Simulation summary

## Ba2SrHf2TiO9 [Cmmm]
r2SCAN meta-GGA results
remark: doubtful: the cell and its end members may not have kept one structure
energy of mixing from Ba2SrTi3O9 and Ba2SrHf3O9 in the Cmmm structure: 4.801 meV/atom